DFT results

In2GaSe2S (space group P3m1), neutral In-on-Ga antisite (site 1 of 2), 36-atom cell, from the pure elements by HSE06+D3(BJ) (remark: doubtful: it includes the strain energy of another functional's geometry) => defect formation energy -0.04 eV
AuAg₅In₂ (space group Pbam), neutral vacant Au site, 32-atom cell, from the pure elements by r2SCAN+D3(BJ)-ATM => defect formation energy 0.89 eV
Sr2Sc2Bi2S (space group I4/mmm), neutral S vacancy, 35-atom cell, from the pure elements by r2SCAN+SOC (remark: doubtful: it includes the strain energy of another functional's geometry) => defect formation energy 4.02 eV
GaAl5PAs5 (space group Pmm2), neutral As vacancy (site 4 of 5), 24-atom cell, from the pure elements by DFT-r2SCAN => defect formation energy 4.31 eV
ordered Mg₀.₁₂₅Cd₀.₁₂₅Hg₀.₇₅S (space group P4̄2m), neutral Cd-on-Hg antisite (site 1 of 3), 32-atom cell, from the pure elements by DFT-PBEsol => defect formation energy -0.89 eV
BaGa (space group P63/mmc), neutral Ga interstitial, 24-atom cell, Ba-rich by optB88-vdW (remark: doubtful: it includes the strain energy of another functional's geometry) => defect formation energy 0.69 eV
Au₈In (space group C2/m), neutral interstitial H, 27-atom cell, In-rich by DFT-r2SCAN => defect formation energy 0.92 eV
Au₂CuZn₄ (space group R3̄m), neutral vacant Cu site, 28-atom cell, from the pure elements by DFT-HSE06 (remark: doubtful: it includes the strain energy of another functional's geometry) => defect formation energy 0.46 eV
Zr₆C₅ (space group C2/m), neutral vacant C site (site 3 of 3), 33-atom cell, C-rich by DFT-r2SCAN => defect formation energy 2.15 eV
Hf₄C₃Sb (space group P6₃/mmc), neutral vacant C site (site 1 of 2), 48-atom cell, from the pure elements by DFT-HSE06 (remark: doubtful: it includes the strain energy of another functional's geometry) => defect formation energy 1.84 eV
HfPdNiAl (space group P3̄m1), neutral interstitial Al, 32-atom cell, from the pure elements by MACE-MPA-0 (machine-learned potential) (remark: doubtful: a label or description may not fit the structure that was computed) => defect formation energy -0.15 eV
NbFe₂In (space group Fm3̄m), neutral In-on-Nb antisite, 32-atom cell, from the pure elements by SevenNet-0 (machine-learned potential) => defect formation energy 1.33 eV
SnSi2As4 (space group P-42m), neutral As vacancy, 28-atom cell, from the pure elements by DFT-r2SCAN => defect formation energy 1.54 eV
TiTaIr₂Co₄ (space group Pmm2), neutral Ta-on-Ti antisite, 32-atom cell, from the pure elements by DFT-r2SCAN => defect formation energy 0.22 eV
SnSi13 (space group Imm2), neutral Sn interstitial, 28-atom cell, Si-rich by PET-OMat-S (machine-learned potential) => defect formation energy 2.94 eV
SrPd₂ZnGa (space group I4̄m2), neutral interstitial O, 25-atom cell, from the pure elements by MACE-MPA-0 (machine-learned potential) => defect formation energy -2.18 eV
HfTi₄N₄ (space group I4/m), neutral interstitial Ti, 36-atom cell, from the pure elements by DFT-PBEsol => defect formation energy 6.60 eV
ordered Ga₀.₁₂₅Al₀.₈₇₅As₀.₅Sb₀.₅ (space group R3), neutral vacant Al site (site 1 of 3), 32-atom cell, from the pure elements by DFT-PBEsol => defect formation energy 1.59 eV
AuAsTe (space group P-1), neutral H interstitial, 30-atom cell, from the pure elements by DFT-PBEsol => defect formation energy 0.39 eV
Ca₂Rh₆B (space group Fm3̄m), neutral Rh-on-Ca antisite, 36-atom cell, from the pure elements by DFT-r2SCAN => defect formation energy 1.23 eV
Fe₃PtPd₂ (space group Pmmm), neutral vacant Pd site, 36-atom cell, from the pure elements by SevenNet-l3i5 (machine-learned potential) => defect formation energy 2.23 eV
Ge₃SSeTe (space group P1), neutral vacant Ge site (next to 2 S, 3 Se and 1 Te), 36-atom cell, from the pure elements by DFT-HSE06 (remark: doubtful: it includes the strain energy of another functional's geometry) => defect formation energy 0.39 eV
ordered PbSnSe₁.₅Te₀.₅ (space group Pmmm), neutral Te-on-Sn antisite, 32-atom cell, from the pure elements by r2SCAN+SOC (remark: doubtful: it includes the strain energy of another functional's geometry) => defect formation energy 1.27 eV
MnAlSi (space group Pnma), neutral vacant Si site, 24-atom cell, from the pure elements by PET-OMat-S (machine-learned potential) => defect formation energy 2.71 eV
RbAgBr3 (space group I4/m), neutral Br vacancy (4-fold site), 30-atom cell, from the pure elements by DFT (LDA) (remark: doubtful: it includes the strain energy of another functional's geometry) => defect formation energy 1.42 eV
Ga₆Al₂N₃As₅ (space group P1), neutral interstitial As, 32-atom cell, from the pure elements by r2SCAN+D3(BJ) (remark: doubtful: it includes the strain energy of another functional's geometry) => defect formation energy 2.34 eV
TiPt₂Al (space group P4/mmm), neutral Al-on-Ti antisite, under -1% of biaxial strain in the (001) plane, 48-atom cell, from the pure elements by DFT-HSE06 (remark: doubtful: it includes the strain energy of another functional's geometry) => defect formation energy 0.36 eV
Y₂Ni₄Ga₃Si (space group P4̄m2), neutral vacant Ni site (site 2 of 3), 30-atom cell, from the pure elements by r2SCAN+rVV10 => defect formation energy 1.03 eV
Sr₅Ge₂Sb (space group Fmmm), neutral vacant Ge site, 32-atom cell, from the pure elements by PET-OMat-S (machine-learned potential) => defect formation energy 2.11 eV
TiRhPdGa (space group I4̄m2), neutral vacant Ga site, 32-atom cell, from the pure elements by MS-B86bl (remark: doubtful: it includes the strain energy of another functional's geometry) => defect formation energy 2.42 eV
Si₂C (space group I4̄m2), neutral vacant Si site (next to 4 C), 54-atom cell, Si-rich by r2SCAN+rVV10 => defect formation energy 3.27 eV
Ge6SiC (space group P1), neutral C vacancy, 32-atom cell, from the pure elements by BEEF-vdW (remark: doubtful: it includes the strain energy of another functional's geometry) => defect formation energy -1.68 eV